First-principles data

Formula, Space group, Method, Result, measured
hexagonal TiMoN2, "P63/mmc, No. 194", DFT-r2SCAN, density 7.33 g/cm³; cohesive energy 6.01 eV/atom; states at Fermi level 0.69 per eV per atom, -
orthorhombic Hg2ZnS3, "Cmc21, No. 36", r2SCAN+rVV10, density 6.70 g/cm³; energy above competing phases 32 meV/atom; cohesive energy 2.52 eV/atom, -
α-LiAlO2, "R-3m, No. 166", DFT-r2SCAN, density 3.42 g/cm³; cohesive energy 5.68 eV/atom, "density = 3.4 g/cm³ (α, theoretical density)"
tetragonal HfGe2O6, "P42/mnm, No. 136", DFT-r2SCAN, density 7.43 g/cm³; energy above competing phases 100 meV/atom; cohesive energy 5.84 eV/atom, -
Sn2GeO6, Pbcn, DFT-r2SCAN, density 6.86 g/cm³; cohesive energy 4.86 eV/atom, -
monoclinic K2Dy2Cu4Sc2S9, "C2/m, No. 12", DFT-r2SCAN, density 4.50 g/cm³; energy above competing phases -8 meV/atom, -
half-Heusler NbCoSb, F-43m, r2SCAN+rVV10, density 8.71 g/cm³; cohesive energy 5.06 eV/atom; states at Fermi level 1.137 per eV per atom, "density = 8.853 g/cm³ (half-Heusler, polycrystal, from lattice constant, hot pressed at 1000 C, X-ray density)"
monoclinic CuTaO3, "C2/m, No. 12", DFT-PBEsol, density 7.04 g/cm³; energy above competing phases 44 meV/atom, -
Zr5B8Sb2, P-6m2, DFT-r2SCAN, density 6.29 g/cm³; energy above competing phases 75 meV/atom; cohesive energy 6.44 eV/atom; states at Fermi level 0.19 per eV per atom, -
tetragonal Pb19SnO20, "P4, No. 75", DFT-r2SCAN, density 8.58 g/cm³; energy above competing phases 11 meV/atom; cohesive energy 4.07 eV/atom, -
hexagonal Ni, "P63/mmc, No. 194", DFT-r2SCAN, density 9.24 g/cm³; energy above competing phases 17 meV/atom; cohesive energy 4.64 eV/atom; states at Fermi level 1.30 per eV per atom, "Ni (Fm-3m): cohesive energy = 4.435 eV per atom (0 K); Ni (fcc, Fm-3m): density = 8.9 g/cm³ (298 K)"
tetragonal ZrSiTe, "P4/nmm, No. 129", r2SCAN+rVV10, density 6.12 g/cm³; cohesive energy 5.35 eV/atom; states at Fermi level 0.208 per eV per atom, "density = 6.309 g/cm³ (tetragonal, X-ray density from lattice parameters)"
orthorhombic Ba2NbAs3, "Pnma, No. 62", r2SCAN+rVV10, density 5.21 g/cm³; energy above competing phases 24 meV/atom; cohesive energy 4.52 eV/atom, -
Mo3N2, P63/mcm, DFT-r2SCAN, density 9.34 g/cm³; cohesive energy 5.74 eV/atom; states at Fermi level 0.247 per eV per atom, -
monoclinic BiAlSn6O16, "C2/m, No. 12", DFT-r2SCAN, density 7.01 g/cm³; energy above competing phases 34 meV/atom; cohesive energy 4.81 eV/atom, -
SrMgZn3Se5, P213, r2SCAN+rVV10, density 4.77 g/cm³; energy above competing phases 99 meV/atom; cohesive energy 3.40 eV/atom, -